Calculated properties

Formula; System; Theory; Remark; Result
bare Mo(110); "reaction C4H7O* + H2 → butanal + H* at a full inhibitor layer of butanal (bound by butanal → C4H7O* + ½ H2; 5.9 per nm²), 1.54 nm² cell"; RPBE//r2SCAN+rVV10; "r2SCAN+rVV10 missed its lab check on layers' densities and losses; the reference surface relaxed to a lower form"; "reaction energy with the products still adsorbed, referenced to the separated reactants -0.64 eV; overall reaction energy, separated reactants to separated products -1.29 eV; by-product desorption energy -0.65 eV"
the reaction RuO(cod)* → RuO* + cod* on Ru(0001); cod: 1,5-cyclooctadiene; r2SCAN+rVV10//rev-vdW-DF2; this method puts whole depositions too far uphill; energy change of the surface reaction, each species adsorbed on its own 0.17 eV
Rh(C2H4)Cl2* → RhCl2* + C2H4* on Rh(111); -; r2SCAN+rVV10//rev-vdW-DF2; "this method puts whole depositions too far uphill; the slab's lower magnetic state isn't used"; energy change of the surface reaction, each species adsorbed on its own -0.09 eV
amorphous Si3N4 with surface densities of 4.3 NH2 and 4.3 NH per nm²; "reaction [C2H3O2]* + MoO2Br2 → Br* + [C2H3O2]MoO2Br at a full inhibitor layer of acetic acid (bound by AcOH + NH2* → C2H3O2* + NH3; 4.3 per nm²), 1.16 nm² supercell"; optB88-vdW//r2SCAN+rVV10; "not checked against measurements; its edge-sharing tetrahedra may be unusually reactive; one patch of a glass that a learned potential made; the slab has a lower form"; reaction energy with the products still adsorbed, referenced to the separated reactants 0.02 eV
Al(C2H5)3* + RuF5* -> Al(C2H5)3F* + RuF4* on Al-terminated RuAl (100); -; r2SCAN+rVV10//rev-vdW-DF2; this method puts whole depositions too far uphill; energy change of the surface reaction, each species adsorbed on its own -1.86 eV
elementary step cyclo[CH2CH2CH2CHCH]_ads → cyclo[CH2CH2CHCHCH]_ads + H_ads at the Si-terminated Mo3Si(110) surface; -; optB88-vdW//rev-vdW-DF2; not checked against measurements; energy change of the surface reaction, each species adsorbed on its own 0.32 eV
CH3CHCH2N(CH3)CH3(ads) → CH3N(CH3)CH2CHCH2(ads) + H(ads) on Al-terminated θ-phase CuAl2(001); -; optB88-vdW//rev-vdW-DF2; not checked against measurements; energy change of the surface reaction, each species adsorbed on its own 0.36 eV
the reaction (EtCp)* → cyclo[C(CHCH3)CHCHCHCH]* + H* on Si-terminated CoSi2(111); -; optB88-vdW//rev-vdW-DF2; not checked against measurements; energy change of the surface reaction, each species adsorbed on its own -0.06 eV
the reaction CH3N(CH)CH* → CH3NCH* + CH* on Al/Ir-terminated IrAl(110); -; optB88-vdW//rev-vdW-DF2; not checked against measurements; energy change of the surface reaction, each species adsorbed on its own 0.45 eV
SiHF2* dissociation to SiF2* and H* on NiSi(010) with mixed Ni/Si termination (indexed with b < a < c); -; RPBE//rev-vdW-DF2; not checked against measurements; energy change of the surface reaction, each species adsorbed on its own -0.41 eV
hydroxyl-covered α-Al2O3(0001) surface bearing 15.3 bridging OH groups nm⁻²; "reaction O-H* + O-AlCl2* → (O)2AlCl* + HCl (later ligand exchange; following O-H* + AlCl3 → O-AlCl2* + HCl; the grafted Al is bonded to one O and two OH of the surface), 1.37 nm² surface cell"; HSE06-D3(BJ)//r2SCAN+rVV10; not checked against measurements; "reaction energy to the separated products 0.89 eV; reaction energy to the separated products at the best site found 0.80 eV; ΔE_rxn (adsorbed products, before desorption) 0.42 eV; product desorption energy 0.46 eV"
(001)-(2×1) surface of Si, clean away from the reaction site; "reaction GeH2C4H9* → GeH2* + H* + CH2C(CH3)2(g) (β-hydride elimination; the group's β H atom goes to a surface Si atom that is three or more bonds from its site) at the two atoms of one dimer (Si-GeH2C4H9 and Si-H), 2.36 nm² surface cell"; r2SCAN+rVV10; not checked against measurements; reaction energy to the separated products 1.99 eV
breakdown of H2 already adsorbed on mixed aluminum/scandium-terminated Al3Sc(111) into 2 adsorbed hydrogen atoms; -; r2SCAN+rVV10//rev-vdW-DF2; not checked against measurements; energy change of the surface reaction, each species adsorbed on its own -0.71 eV
TiN(111) capped with a complete NH layer in place of the next N layer; reaction N-H* + Ru(EtCp)2 → N-Ru(EtCp)* + EtCpH (Ru(EtCp)2 = bis(ethylcyclopentadienyl)ruthenium), 0.93 nm² supercell; r2SCAN+rVV10; not checked against measurements; overall reaction energy, separated reactants to separated products 0.76 eV
surface decomposition of CHOH* to COH* + H* on the Al termination of Al3Ti(110); -; RPBE//rev-vdW-DF2; not checked against measurements; energy change of the surface reaction, each species adsorbed on its own 0.19 eV
clean (110) surface of tungsten; "reaction SiMe3Cl → C3H8ClSi* + H* (by C-H scission; SiMe3Cl = chlorotrimethylsilane), 1.13 nm² supercell"; optB88-vdW//r2SCAN+rVV10; not checked against measurements; reaction energy with the products still adsorbed, referenced to the separated reactants -1.33 eV
bromine transfer from adsorbed SiHBr to the Si-terminated TiSi(210) surface (b < c < a setting) to form adsorbed SiH; -; optB88-vdW//rev-vdW-DF2; not checked against measurements; energy change of the surface reaction, each species adsorbed on its own -0.02 eV
the reaction NH3* + Br* → NH2* + HBr* on Si-terminated hexagonal MoSi2(10-11); -; r2SCAN+rVV10//rev-vdW-DF2; "not checked against measurements; the surface itself rearranges"; energy change of the surface reaction, each species adsorbed on its own 1.00 eV
clean (111) surface of copper; "reaction Hf(NEtMe)4 → C12H31HfN4* + H* (by C-H scission; Hf(NEtMe)4 = tetrakis(ethylmethylamido)hafnium) at a full inhibitor layer of acetylacetone (enol) (bound by Hacac → C5H7O2* + ½ H2; 2.7 per nm²), 1.48 nm² supercell"; r2SCAN+rVV10; "not checked against measurements; a product has no bond to the surface, and might desorb; the inhibitors move aside, over an unknown barrier"; reaction energy with the products still adsorbed, referenced to the separated reactants 0.35 eV
dissociation of adsorbed CH2CO into adsorbed CH2C and O on Ni(111); -; optB88-vdW//rev-vdW-DF2; not checked against measurements; energy change of the surface reaction, each species adsorbed on its own -0.53 eV
model ruthenium native oxide, disordered RuO2 on Ru(0001), OH density 3.8 per nm²; "reaction [C4H12NSi]* + Ru(tmm)(CO)3 → [C4H12NSi]Ru(tmm)(CO)2* + CO (Ru(tmm)(CO)3 = tricarbonyl(trimethylenemethane)ruthenium) at a full inhibitor layer of bis(dimethylamino)dimethylsilane (bound by SiMe2(NMe2)2 + H* → SiC4H12N* + C2H7N; 1.9 per nm²), 1.57 nm² supercell"; r2SCAN+rVV10; "not checked against measurements; one patch of a glass that a learned potential made"; "reaction energy with the products still adsorbed, referenced to the separated reactants 0.83 eV; overall reaction energy, separated reactants to separated products 0.85 eV"
surface reaction SiH2F_ads → SiHF_ads + H_ads on C54-type TiSi2(131) terminated by both Si and Ti atoms (axis convention a < b < c); -; r2SCAN+rVV10//rev-vdW-DF2; not checked against measurements; energy change of the surface reaction, each species adsorbed on its own 0.12 eV
the reaction CH3C(C)CH3* → CH3C(C)CH2* + H* on Al/Ni-terminated NiAl(110); -; rev-vdW-DF2; not checked against measurements; energy change of the surface reaction, each species adsorbed on its own 0.42 eV
the reaction cyclo[CH(SiH)CHCHCHCH]* → (Cp)* + SiH* on Co/Si-terminated CoSi(100); -; rev-vdW-DF2; not checked against measurements; energy change of the surface reaction, each species adsorbed on its own 0.38 eV
otherwise hydrogen-terminated Si(110) surface; reaction Ge2H6(g) → GeH3* + GeH3* (dissociative adsorption) at two bonded surface atoms (bare Ge and bare Ge), 1.25 nm² surface cell; HSE06-D3(BJ)//r2SCAN+rVV10; "not checked against measurements; other bonds change too; the product isn't quite the equation's"; reaction energy from separated reactants to product -0.78 eV
formation of surface-bound methylcyclopentadienyl and SiCl from adsorbed cyclo[C(CH3)(SiCl)CHCHCHCH] on the Si termination of PtSi(011) (lattice constants b < a < c); -; RPBE//rev-vdW-DF2; "not checked against measurements; the surface itself rearranges"; energy change of the surface reaction, each species adsorbed on its own -0.13 eV
the reaction Ir(acac)2* + O* → Ir(acac)* + CH3C(O)2CHC(CH3)O* on Ir(111); acac: acetylacetonate; r2SCAN+rVV10//rev-vdW-DF2; this method puts whole depositions too far uphill; energy change of the surface reaction, each species adsorbed on its own 0.00 eV
AlH2F* -> AlH2* + F* on γ-TiAl(110) with Al termination; -; optB88-vdW//rev-vdW-DF2; "this method puts whole depositions too far uphill; a bond is so stretched that an adsorbate may be little more than its pieces"; energy change of the surface reaction, each species adsorbed on its own 0.45 eV